Computed values

Ir2PdNi (space group R-3m, No. 166), (11-20) slab, 5.4 Å thin film; DFT-PBEsol; surface energy 2.80 J/m2